Simulation summary

rev-vdW-DF2 gives SiCl4 adsorbed on (111)-oriented, Ni/Si-terminated NiSi after prior adsorption of 6.9 Cl atoms per nm² (in-plane cell area 1.16 nm²) a Cl-Si bond length within the adsorbate of 2.04 Å.